Simulation summary

compound, symmetry, functional, result
Ba4FeTaO8, "Cmmm, #65", Boltzmann equation in r²SCAN+U, "coherence fraction κ_C/κ_L at 300 K (r2SCAN+U, BTE) 8.00 %; mean phonon Γ/ω (r2SCAN+U, 300 K) 2.6 %"
nickel sulfate (NiSO4), "Cmcm, #63", Boltzmann equation in r²SCAN+U, "coherence fraction κ_C/κ_L at 300 K (r2SCAN+U, BTE) 2.00 %; mean fractional linewidth ⟨Γ/ω⟩ at T = 300 K from the r2SCAN+U phonon Boltzmann equation 1.20 %"